Computed values

Crystal  Space group  System  Functional  Remark  Result
gaseous MgCp(OtBu)  -  name: (tert-butoxo)(cyclopentadienyl)magnesium  ωB97X-D3(BJ)  -  Mg partial atomic charge (Hirshfeld) 0.60 e; net Hirshfeld charge on the C₅H₅ ligand -0.20 e; sum of Hirshfeld atomic charges over the tert-butoxido ligand -0.40 e
amorphous InGaO_x (In/Ga = 3/1)  -  18 Ga atoms, defect-free quenched configuration #6  r²SCAN  such values missed their lab check; a learned potential made the glass  mean absolute C_Q(⁷¹Ga) (all sites) 15.2 MHz; mean gallium-71 quadrupolar coupling magnitude C_Q for the 10 atoms with 4 oxygen nearest neighbours 15.7 MHz; mean gallium-71 quadrupolar coupling magnitude C_Q for the 6 atoms with 5 oxygen nearest neighbours 15.1 MHz
the aqueous cleavage of the W-O bond of WO2(OH)-OWO2OH (a cluster model of WO3) by water (helped by NH3)  -  3 further explicit waters, etchant at 1 mol/L, hydrolysis  r2SCAN-D4/SMD//B3LYP-D4  this method missed its lab check; includes the metal's uptake of water; the metal may hold too few waters; forms with a further bridge, which can be much lower, were left out  relative free energy of the product complex (PC) at 25 °C, with the sum of the isolated reactants set to zero -66.5 kJ mol⁻¹
In interstitial in a-HfO2  -  in charge state +2, EF = (E_VBM + E_CBM)/2, averaged over the most favourable site per cell  r²SCAN  not checked against measurements; a learned potential made the glass; charge or spin leaves the guest in some cells; the glass settled further in some cells  incorporation energy with respect to bulk In 1.16 eV; solution energy referenced to the isolated In atom -1.23 eV
clean anatase TiO2(101)  -  N atom (bonded to 2 C, and to Ti of the surface) of intact adsorbed pyridine, 0.86 nm⁻² coverage  r2SCAN ΔSCF on r2SCAN+rVV10 geometries  not checked against measurements  N 1s BE shift from N bonded to 2 C in gaseous pyridine 0.55 eV; initial-state part of the N 1s shift (relative to N bonded to 2 C in gaseous pyridine) 2.06 eV; final-state (screening) part of the N 1s shift (relative to N bonded to 2 C in gaseous pyridine) -1.51 eV
bare α-Al2O3(0001)  -  band of the antisymmetric Al-O stretch of O bonded to three Al and Mo (mixed with the Al-F stretch of F bonded to Al and Mo; the lower in wavenumber of 2 such; one mode per cell) at the reacting site after the step MoF6 → MoF5* + F*, 1.4 nm² cell  r2SCAN+rVV10  not checked against measurements; the product may have lower forms; less sure, as it couples to atoms that were held  IR band intensity per simulation cell (electric field along the surface normal) 4.6 km/mol
2H-aluminum nitride  -  Be_Al–Ga_Al center, charge -1, atom: Be with 4 N at 1.82 to 1.84 Å, part of the defect  r2SCAN ΔSCF  such values missed their lab check, which had only other elements; functionals differ on Be's initial-state shifts  initial-state term of ΔEB(Be 1s) (reference: Be on the Al site, defect charge -1) -0.03 eV; Be 1s XPS shift due to final-state effects (referenced to beryllium substituting for aluminum in the -1 charge state) 0.00 eV
diamond cubic silicon  Fd-3m  Te_Si–F_i center, charge 0, spin 1/2, about C3v symmetry, nucleus: Si with 4 Si at 2.35 to 2.36 Å, 5.79 Å from the atom with the most spin, mean of 6 alike  HSE  the cell is far too small for this state; sensitive to the k-mesh  site spin magnetisation (Voronoi-cell integration) 0.007 electrons; PAW-sphere s spin population of the atom 0.002 electrons; l = 1 component of the spin population in the atom's PAW sphere 0.001 electrons